r2SCAN+rVV10 run on SrY2Te4 (space group Cmcm) finished: m_e*[100] = 0.24 mₑ, electron effective mass m_e* along the b direction = 0.72 mₑ, m_e* along c = 1.2 mₑ